With HSE06@PBE, we obtain for ZnSnO2 (space group P4mm, No. 99) a theoretical lowest direct band-gap energy E_dir of 2.527 eV.